IrV [Pmma], lattice fixed to that of CrIr by DFT-PBEsol → softest optical mode frequency at q = 0 (negative if unstable) 93.50 cm^-1
RuCo2Ni2 [C2/m] by PBEsol+SOC → average DOS within approximately ±0.4 eV of the Fermi level 1.342 states/eV per atom, largest on-site spin moment 1.680 μB, largest absolute orbital contribution to an atom's magnetic moment 0.078 μB
Ge7Si [P-4m2], uniaxial [110] strain of -1% by DFT-HSE06 → atomic volume 22.4 A^3/atom
Ge3Sc4SiTi4 [I4mm] by DFT (LDA) → average DOS within approximately ±0.4 eV of the Fermi level 0.924 states/eV per atom
AgPdY2 [P4/mmm], biaxially strained by +1% in the (110) plane by PET-OMat-S (machine-learned potential) → atomic volume 23.2 A^3/atom
Be2STe3Zn2 [Pmm2] by HSE12s → computed VBM–CBM gap 2.34 eV
AgLiO2 [C2/c] by r2SCAN+D4 → hole effective mass (harmonic mean over directions) 1.620 m₀
Cd2LaPt2 [I4/mmm] by MACE-MPA-0 (machine-learned potential) → atomic volume 22.6 A^3/atom
CaZr2TeO8 [Cmmm] by DFT-r2SCAN → atomic volume 12.8 A^3/atom
Ga2In2Se3Te [R3m] by HSE06+D3(BJ) → electron effective mass m* 0.12 m₀
SrCu3S2O2 [Amm2] by r2SCAN+D3(BJ)-ATM → average DOS within approximately ±0.4 eV of the Fermi level 0.327 states/eV per atom
In2NP [R3m] by DFT-PBEsol → softest optical mode frequency at q = 0 (negative if unstable) 39.74 cm^-1
stannite Cu2GeHgTe4 [I-42m] by DFT-PBEsol → C44 29.69 GPa, Poisson's ratio (Hill) 0.327, speed of sound (longitudinal, polycrystalline) 3.490 km/s, transverse elastic wave velocity in the polycrystal 1.768 km/s, θ_D from the mean sound velocity 194.3 K
AlMg4 [Immm] by DFT-PBEsol → formation energy 0.02 eV atom⁻¹
InSbSe3 [R3c] by MACE-MPA-0 (machine-learned potential) → softest optical mode frequency at q = 0 (negative if unstable) 23.69 cm^-1
Al3Co4In3Ni2 [I4/mmm] by DFT-HSE06 (remark: doubtful) → atomic volume 14.0 A^3/atom